Computed values

Ba<sub>2</sub>Ru<sub>2</sub>N<sub>3</sub>F<sub>3</sub> (Fmm2, No. 42), -1.6% uniaxial strain parallel to [100] / GGA-PBE / distance from ruthenium to the furthest atom in its first coordination sphere 1.865 angstrom / average strain perpendicular to the loading direction 0.701 %